Computed values

compound; space group; theory; density [g/cm³]; energy above competing phases [meV/atom]; cohesive energy [eV/atom]
CsTaCl6; R-3; r2SCAN+rVV10; 3.87; 7; 4.04